Simulation summary

According to DFT-PBEsol, Ag₂Te₂Se (C2/m) has a volume of 25.2 Å³/atom.